{"compound": "Ga2S3O10F4", "space_group": "P1", "method": "r²SCAN+rVV10", "magnetization M [μB per atom]": 0.0}
{"compound": "Pb2FeSc6", "space_group": "P-62m", "method": "PBEsol", "magnetization M [μB per atom]": 0.0}
{"compound": "CsSO3F", "space_group": "Cc", "method": "HSE06", "magnetization M [μB per atom]": 0.0}
{"compound": "Mn2YbSi2", "space_group": "I4/mmm", "method": "r2SCAN", "magnetization M [μB per atom]": 0.0}